First-principles data

crystal  space group  case  theory  remark  result
Sc4Rh2CoNi  C2/m  -  DFT-LDA  -  density of states within about 0.4 eV of the Fermi energy 0.600 states/eV per atom
CuTiGe  Pnma  -  DFT-LDA  -  density of states within about 0.4 eV of the Fermi energy 0.646 states/eV per atom
BaMgZn2Ga2  #164  lithium on the zinc site, site fraction 1/18  HSE06 hybrid DFT  -  density of states within about 0.4 eV of the Fermi energy 0.389 states/eV per atom
Ti8SiC3  #166  -  MS-B86bl  -  density of states within about 0.4 eV of the Fermi energy 0.675 states/eV per atom
GeSi5C5Sn  #6  antimony on the tin site, site fraction 1/4  r2SCAN+SOC  -  density of states within about 0.4 eV of the Fermi energy 0.092 states/eV per atom
BaSr2Ca3  #123  neutral vacant barium site, 24-site supercell  HSE06 hybrid DFT  -  density of states within about 0.4 eV of the Fermi energy 1.179 states/eV per atom
HfNi6Si4  #187  neutral vacant silicon site (9-fold site), 33-site supercell  r2SCAN meta-GGA  doubtful: the average over energy may be far from the value at the Fermi level itself, and can even change the other way  density of states within about 0.4 eV of the Fermi energy 0.490 states/eV per atom
Pt4Cu2Al9  #156  neutral vacant platinum site (site 3 of 4), 45-site supercell  BEEF-vdW  -  density of states within about 0.4 eV of the Fermi energy 0.223 states/eV per atom
Ti5NbIr6  Immm  -  HISS  -  density of states within about 0.4 eV of the Fermi energy 0.332 states/eV per atom
Y6Zn3SiGe2  #12  -  vdW-DF3-opt1  -  density of states within about 0.4 eV of the Fermi energy 0.537 states/eV per atom; ΔE_mix vs. P4/mmm Y2ZnSi and P4/mmm Y2ZnGe 0.096 meV per atom
BaPd8P2  C2/m  -  rev-vdW-DF2  -  density of states within about 0.4 eV of the Fermi energy 0.446 states/eV per atom
rock-salt InAs  #225  aluminum on the indium site, site fraction 1/16  DFT (PBEsol)  doubtful  density of states within about 0.4 eV of the Fermi energy 0.540 states/eV per atom
TaSn3S4Se4  #10  neutral vacant sulfur site (next to 3 Sn), 24-site supercell  HISS  -  density of states within about 0.4 eV of the Fermi energy 0.213 states/eV per atom
CaPdAl2Si  #42  -  DFT (PBEsol)  -  density of states within about 0.4 eV of the Fermi energy 0.284 states/eV per atom; VRH shear modulus G 49.54 GPa; isotropic Young's modulus in the Voigt–Reuss–Hill (VRH) scheme 126.0 GPa; VRH Poisson's ratio 0.272; longitudinal sound speed in the polycrystalline material 6.162 km s⁻¹; aggregate shear-wave velocity VS 3.448 km s⁻¹
Y4SnSbS2  #10  -  DFT-LDA  -  density of states within about 0.4 eV of the Fermi energy 0.410 states/eV per atom
Hf7PdN8  Cm  far pair  r2SCAN meta-GGA  doubtful: a label or description may not fit the structure that was computed  density of states within about 0.4 eV of the Fermi energy 0.221 states/eV per atom; E(pair) − E(isolated defects) -0.576 eV
Pt3In2  #194  mercury on the indium site (site 2 of 3), site fraction 1/16  r2SCAN meta-GGA  -  density of states within about 0.4 eV of the Fermi energy 0.266 states/eV per atom
ScCrO4  #141  -  TASK  -  density of states within about 0.4 eV of the Fermi energy 0.368 states/eV per atom; spin polarization around the Fermi energy 99.91 %; largest local spin magnetic moment μ_spin 1.103 μ_B
Ir4Rh  #12  platinum on the rhodium site, site fraction 1/6  HSE06 hybrid DFT  -  density of states within about 0.4 eV of the Fermi energy 0.774 states/eV per atom
ordered Ru5Si0.5Ge0.5  #12  -  WC  -  density of states within about 0.4 eV of the Fermi energy 1.065 states/eV per atom
Ti2V2AlN3  #194  -  r2SCAN+D3(BJ)-ATM  -  density of states within about 0.4 eV of the Fermi energy 0.529 states/eV per atom
La2Cu3Ga  #69  -  HSE06 hybrid DFT  -  density of states within about 0.4 eV of the Fermi energy 0.679 states/eV per atom
YRh3B2  #191  -  SOGGA  -  density of states within about 0.4 eV of the Fermi energy 0.388 states/eV per atom
Co2NiCu  #119  -  DFT (PBEsol)  -  density of states within about 0.4 eV of the Fermi energy 1.142 states/eV per atom; spin polarization around the Fermi energy -67.04 %; largest local spin magnetic moment μ_spin 1.706 μ_B
FeIr2Ni8  C2/m  -  vdW-DF  -  density of states within about 0.4 eV of the Fermi energy 1.336 states/eV per atom; spin polarization around the Fermi energy -21.00 %; largest local spin magnetic moment μ_spin 2.803 μ_B
IrAl3  #194  cobalt on the iridium site, with 25% cobalt  PBEsol+SOC  -  density of states within about 0.4 eV of the Fermi energy 0.249 states/eV per atom
Hf5ZrVN7  #160  oxygen on the nitrogen site (site 6 of 7), with 4.76% oxygen  r2SCAN+D3(BJ)-ATM  -  density of states within about 0.4 eV of the Fermi energy 0.358 states/eV per atom; spin polarization around the Fermi energy 21.54 %; total magnetic moment per cell 6.121 μ_B; largest local spin magnetic moment μ_spin 1.819 μ_B
WMo9Ge4Si2  #1  neutral vacant molybdenum site (site 5 of 8), 32-site supercell  MS-B86bl  -  density of states within about 0.4 eV of the Fermi energy 0.588 states/eV per atom
Pt8Te  #139  -  HSE06 hybrid DFT  -  density of states within about 0.4 eV of the Fermi energy 0.709 states/eV per atom
Sc7Cl12  #148  -  DFT (PBEsol)  -  density of states within about 0.4 eV of the Fermi energy 0.710 states/eV per atom
Y2IrPt3Al4  P-4m2  Ta substituting for Y, 1 in 8  r2SCAN+D3(BJ)  -  density of states within about 0.4 eV of the Fermi energy 0.508 states/eV per atom
CsCl-type TiRu  -  niobium on the titanium site, site fraction 1/16  optPBE-vdW  -  density of states within about 0.4 eV of the Fermi energy 0.394 states/eV per atom